Computed values

Pmc21 MgZnO2 doped with 1.3×10^21 cm^-3 Mo on Mg sites (6.25% substitution), ordered alloy, periodic array of neutral dopants, at the undoped r2SCAN lattice, site symmetry 1, no spin-orbit coupling by LAK on r2SCAN geometries (remark: not checked against measurements; another form is close in energy, and other methods may prefer it) -> theoretical mean E − E_VBM of the lowest majority-spin Mo d level in the gap 1.67 eV, theoretical bottom of the lowest majority-spin Mo d level in the gap (above the valence band edge) 1.57 eV, theoretical upper edge of the lowest majority-spin Mo d gap state, relative to the VBM 1.78 eV, occupation of the lowest Mo d gap level in the majority-spin channel 100 %, share on Mo of the lowest majority-spin Mo d level in the gap 75 %